optB86b-vdW run on Al2TiMg5 (space group C222) finished: net moment = 0.13 μB per atom
GGA-PBEsol run on NiCo4Sc5 (space group P4/mmm), +0.8% uniaxial strain along [100] finished: net moment = 0.07 μB per atom